DFT results

formula; system; theory; remark; result
breaking of the Si-N bond by NH2O⁻(aq) in SiN_x modeled as the cluster Si(NHSiH3)2(OH)-NHSiH3; extra explicit waters: 3, etchant: 1 M, mechanism: associative; ωB97M-V/SMD//B3LYP-D4; this method missed its lab check; "ΔE_elec of the reactant complex vs. separated reactants -77.2 kJ mol⁻¹; TS1 electronic energy relative to the free reactants (Si-O bond forms) -43.6 kJ mol⁻¹; electronic energy of the first intermediate (adduct) relative to the separated reactants -71.2 kJ mol⁻¹; electronic energy change from the isolated reactants to transition state 2 (hydrogen transfer) -41.0 kJ mol⁻¹; INT2 (adduct) electronic energy relative to infinitely separated reactants -50.7 kJ mol⁻¹; electronic energy change from the separated reactants to transition state 3 (Si-N bond dissociation) -43.2 kJ mol⁻¹"
aqueous cleavage of the Si-N bond of Si(NH2)2-NH in the ring Si(NH2)2NH(SiH2NH)2 (a cluster model of silicon nitride) by HF with H3O⁺; associative mechanism, 3 additional explicit waters, preformed etchant complex at 1 mol/L; ωB97M-V/SMD//B3LYP-D4; this method missed its lab check; "ΔE_elec of the reactant complex vs. separated reactants -103.0 kJ mol⁻¹; TS1 electronic energy relative to the free reactants (Si-F bond forms) -98.4 kJ mol⁻¹; electronic energy of the first intermediate (adduct) relative to the separated reactants -173.4 kJ mol⁻¹; second-transition-state electronic energy ΔE measured from the isolated reactants (Si–O bond making) -149.5 kJ mol⁻¹; INT2 (adduct) electronic energy relative to infinitely separated reactants -171.7 kJ mol⁻¹; TS3 electronic energy relative to the sum of the isolated reactant energies (2-fold H transfer) -139.4 kJ mol⁻¹"
In–O bond cleavage in In(OH)2(H2O)-OIn(OH)2(H2O) (a cluster model of In2O3) by aqueous NH2OH attacking through its O atom; 3 additional explicit H₂O, etchant at 1 mol L⁻¹, path starting with binding of the new group at the metal center; ωB97M-V/SMD//B3LYP-D4; "this method missed its lab check; includes the metal's uptake of water; the metal may hold too few waters; forms with a further bridge, which can be much lower, were left out"; "ΔE_elec of the reactant complex vs. separated reactants -96.2 kJ mol⁻¹; TS1 electronic energy relative to the free reactants (In-O bond forms) -71.1 kJ mol⁻¹; electronic energy change from the separated reactants to the first intermediate (metal bearing a new group other than water, bond still intact) -106.3 kJ mol⁻¹; electronic energy change from the isolated reactants to transition state 2 (hydrogen transfer) -94.4 kJ mol⁻¹; electronic energy of the second reaction intermediate referenced to the free reactants (before bond cleavage, metal bearing a new non-water ligand) -121.2 kJ mol⁻¹; electronic energy change from the separated reactants to transition state 3 (In-O bond dissociation) -82.7 kJ mol⁻¹"
breaking of the Si-N bond by OH⁻(aq) in SiN_x modeled as the cluster Si(NH2)3-NHSiH3; extra explicit waters: 3, etchant: 1 M, mechanism: associative; ωB97M-V/SMD//B3LYP-D4; this method missed its lab check; "ΔE_elec of the reactant complex vs. separated reactants -40.0 kJ mol⁻¹; TS1 electronic energy relative to the free reactants (Si-O bond forms) -4.8 kJ mol⁻¹; electronic energy of the first intermediate (adduct) relative to the separated reactants -45.9 kJ mol⁻¹; electronic energy change from the isolated reactants to transition state 2 (hydrogen transfer) -11.0 kJ mol⁻¹; INT2 (adduct) electronic energy relative to infinitely separated reactants -19.7 kJ mol⁻¹; electronic energy change from the separated reactants to transition state 3 (Si-N bond dissociation) -7.5 kJ mol⁻¹"
the aqueous cleavage of the Si-N bond of SiF3-NH2 (a cluster model of silicon nitride) by water (helped by H3PO4); 3 further explicit waters, etchant at 1 mol/L, associative path; ωB97M-V/SMD//B3LYP-D4; this method missed its lab check; "ΔE_elec of the reactant complex vs. separated reactants -33.5 kJ mol⁻¹; electronic energy of the first intermediate (adduct) relative to the separated reactants -44.9 kJ mol⁻¹; E_el(TS2, 2 H transfers) − E_el(separated reactants) -41.8 kJ mol⁻¹; INT2 (adduct) electronic energy relative to infinitely separated reactants -112.8 kJ mol⁻¹; electronic energy change from the separated reactants to transition state 3 (Si-N bond dissociation) -55.8 kJ mol⁻¹; electronic energy of the product complex relative to the isolated reactants -140.0 kJ mol⁻¹"
aqueous-phase silicon–nitrogen bond hydrolysis assisted by H2SO4 in silicon nitride modeled as the Si(NH2)3-NHSiH3 cluster; associative mechanism, 3 additional explicit waters, preformed etchant complex at 1 mol/L; ωB97M-V/SMD//B3LYP-D4; this method missed its lab check; "ΔE_elec of the reactant complex vs. separated reactants -99.0 kJ mol⁻¹; TS1 electronic energy relative to the free reactants (Si-O bond forms) -100.2 kJ mol⁻¹; electronic energy of the first intermediate (adduct) relative to the separated reactants -136.8 kJ mol⁻¹; electronic energy change from the isolated reactants to transition state 2 (hydrogen transfer) -134.2 kJ mol⁻¹; INT2 (adduct) electronic energy relative to infinitely separated reactants -168.6 kJ mol⁻¹; E_elec(TS3, H transfer) − ΣE_elec(isolated reactants) -162.8 kJ mol⁻¹"
Si–O bond cleavage by aqueous F⁻ in the low-k organosilicate cluster model Si(CH3)2(OH)-OH; extra explicit waters: 3, etchant: 1 M, mechanism: associative; ωB97M-V/SMD//B3LYP-D4; this method missed its lab check; "ΔE_elec of the reactant complex vs. separated reactants -49.1 kJ mol⁻¹; TS1 electronic energy relative to the free reactants (Si-F bond forms) -0.4 kJ mol⁻¹; relative electronic energy of the adduct intermediate (separated reactants set to zero) -9.7 kJ mol⁻¹; electronic energy ΔE of the second TS (rupture of the Si–O bond) measured from the separated reactants 27.7 kJ mol⁻¹; electronic energy of the product complex relative to the isolated reactants -26.1 kJ mol⁻¹"
aqueous cleavage of the B-O bond of [B(OH)2F-OSiH3]⁻ (a cluster model of borosilicate glass) by water; 3 further explicit waters, in pure water, dissociative path; ωB97M-V/SMD//B3LYP-D4; this method missed its lab check; "ΔE_elec of the reactant complex vs. separated reactants -44.6 kJ mol⁻¹; electronic energy of the first transition state relative to the separated reactants (B-O breaks) 20.6 kJ/mol; electronic energy of the intermediate relative to the separated reactants (with the bond broken and nothing in its place) -0.3 kJ/mol; second-transition-state electronic energy ΔE measured from the isolated reactants (B–O bond making) 13.7 kJ mol⁻¹; electronic energy of the product complex relative to the isolated reactants -29.8 kJ mol⁻¹"
Ge–Sn bond cleavage in Ge(OH)3-SnH3 (a cluster model of GeSn) by F⁻ in aqueous solution; extra explicit waters: 3, etchant: 1 M, mechanism: associative; ωB97M-V/SMD//B3LYP-D4; this method missed its lab check; "ΔE_elec of the reactant complex vs. separated reactants -51.4 kJ mol⁻¹; TS1 electronic energy relative to the free reactants (Ge-F bond forms) -33.0 kJ mol⁻¹; electronic energy of the first intermediate (adduct) relative to the separated reactants -41.9 kJ mol⁻¹; electronic energy ΔE of the second TS (rupture of the Ge–Sn bond) measured from the separated reactants 23.3 kJ mol⁻¹; electronic energy of IM2 (bond cleaved, new group attached to the centre) with respect to the isolated reactants 18.6 kJ mol⁻¹; ΔE‡_elec (separated reactants → TS3, Ge–O bond formation) 25.1 kJ mol⁻¹"
Si-H bond cleavage in Si(GeH3)(OH)2-H (SiGe cluster model) by aqueous HF2⁻; extra explicit waters: 3, etchant: 1 M, mechanism: associative; ωB97M-V/SMD//B3LYP-D4; this method missed its lab check; "ΔE_elec of the reactant complex vs. separated reactants -49.4 kJ mol⁻¹; electronic energy ΔE of transition state 1 (2 hydrogen transfers and Si–F bond formation) referenced to the free reactants -11.7 kJ mol⁻¹; relative electronic energy of the adduct intermediate (separated reactants set to zero) -38.4 kJ mol⁻¹; second-transition-state electronic energy ΔE measured from the isolated reactants (Si–H bond scission accompanied by H transfer) -4.5 kJ mol⁻¹; electronic energy of the product complex relative to the isolated reactants -130.4 kJ mol⁻¹"
hydrolysis of the Si–C bond in Si(OH)3-CH2SiH3 (a cluster model of SiC or SiCO) by water in aqueous solution; in neat water with 2 additional explicit waters, direct route without adduct formation; ωB97M-V/SMD//B3LYP-D4; this method missed its lab check; "ΔE_elec of the reactant complex vs. separated reactants -44.7 kJ mol⁻¹; electronic energy of the transition state relative to the separated reactants (Si-O forms, Si-C breaks and H transfer) 140.0 kJ/mol; electronic energy of the product complex relative to the isolated reactants -117.9 kJ mol⁻¹"
the aqueous cleavage of the Si-N bond of Si(NH2)3-N(SiH3)2 (a cluster model of silicon nitride) by HF with acetic acid; 3 further explicit waters, etchant at 1 mol/L, its parts already together, associative path; ωB97M-V/SMD//B3LYP-D4; this method missed its lab check; "ΔE_elec of the reactant complex vs. separated reactants -72.4 kJ mol⁻¹; TS1 electronic energy relative to the free reactants (Si-F bond forms) -67.7 kJ mol⁻¹; electronic energy of the first intermediate (adduct) relative to the separated reactants -124.6 kJ mol⁻¹; electronic energy change from the isolated reactants to transition state 2 (hydrogen transfer) -122.2 kJ mol⁻¹; INT2 (adduct) electronic energy relative to infinitely separated reactants -144.7 kJ mol⁻¹; ΔE‡_elec (separated reactants → TS3, Si–O bond formation) -120.8 kJ mol⁻¹"
HF-assisted H2O2 oxidation of the Si-Si bond of the Si model cluster Si(SiH3)F2-SiH3 in aqueous solution; 3 additional explicit water molecules, 1 M preassociated etchant, stepwise oxidation; ωB97M-V/SMD//B3LYP-D4; this method missed its lab check; "ΔE_elec of the reactant complex vs. separated reactants -24.6 kJ mol⁻¹; electronic energy of TS1 (Si–O bond formation and H transfer) relative to the separated reactants -11.6 kJ mol⁻¹; relative electronic energy of the adduct intermediate (separated reactants set to zero) -17.3 kJ mol⁻¹; electronic energy of the second transition state relative to the separated reactants (Si-O forms, Si-Si breaks, O-O breaks and H transfer) 13.7 kJ/mol; electronic energy of the product complex relative to the isolated reactants -608.4 kJ mol⁻¹"
the aqueous cleavage of the Si-N bond of Si(NH2)3-NHSiH3 (a cluster model of silicon nitride) by NH3; 3 further explicit waters, etchant at 1 mol/L, associative path; ωB97M-V/SMD//B3LYP-D4; this method missed its lab check; "ΔE_elec of the reactant complex vs. separated reactants -42.3 kJ mol⁻¹; TS1 electronic energy relative to the free reactants (Si-N bond forms) -11.8 kJ mol⁻¹; electronic energy of the first intermediate (adduct) relative to the separated reactants -18.0 kJ mol⁻¹; electronic energy change from the isolated reactants to transition state 2 (hydrogen transfer) 34.9 kJ mol⁻¹; INT2 (adduct) electronic energy relative to infinitely separated reactants 27.0 kJ mol⁻¹; E_elec of the Si–N cleavage/H-transfer transition state TS3 relative to the sum of the isolated reactant energies 35.4 kJ mol⁻¹"
Si–Ge bond cleavage in Si(GeH3)(OH)2-GeH3 (a cluster model of SiGe) by HCl in aqueous solution; explicit solvation by 3 extra waters, 1 molar etchant in preassociated form, direct channel, not via an adduct; ωB97M-V/SMD//B3LYP-D4; this method missed its lab check; "ΔE_elec of the reactant complex vs. separated reactants -46.3 kJ mol⁻¹; electronic energy of the first transition state relative to the separated reactants (Si-Cl forms and Si-Ge breaks) 37.9 kJ/mol; ΔE_elec of the intermediate (bond ruptured, new substituent on the central atom) relative to infinitely separated reactants 26.6 kJ mol⁻¹; E_el(TS2, 2 H transfers) − E_el(separated reactants) 40.7 kJ mol⁻¹; electronic energy of the product complex relative to the isolated reactants -101.4 kJ mol⁻¹"
neutral Si–N hydrolysis of Si(NH2)3-NHSi(OH)3 (Si3N4 cluster model) in water; associative route in pure H₂O, 3 explicit waters in addition to the reactants; ωB97M-V/SMD//B3LYP-D4; this method missed its lab check; "ΔE_elec of the reactant complex vs. separated reactants -48.0 kJ mol⁻¹; electronic energy of TS1 (Si–O bond formation and H transfer) relative to the separated reactants -10.2 kJ mol⁻¹; electronic energy of the first intermediate (adduct) relative to the separated reactants -71.7 kJ mol⁻¹; electronic energy change from the isolated reactants to transition state 2 (hydrogen transfer) -22.5 kJ mol⁻¹; INT2 (adduct) electronic energy relative to infinitely separated reactants -73.6 kJ mol⁻¹; E_elec(TS3, H transfer) − ΣE_elec(isolated reactants) -50.2 kJ mol⁻¹"